r2SCAN meta-GGA predicts that orthorhombic La3NiGe2 [Pnma, #62] has a DOS(EF) of 0.37 per eV per atom.